Computed values

With r²SCAN-L, we obtain for the (111) surface of ceria (CeO2) [Fm-3m] (thickness t = 12.5 Å) (remark: doubtful: it includes the strain energy of another functional's geometry) a surface formation energy of 0.78 J m⁻². Experimentally, CeO2 (Fm-3m) has a mean surface energy of 1.16 J/m² (surface enthalpy, anhydrous surface, averaged over facets, calorimetry on nanoparticles).

Calculations on a Si-on-As substitution (Si_As) in Ba2As [Pnma] (1 out of 8) with r2SCAN meta-GGA yield a substitutional energy of 1.78 eV.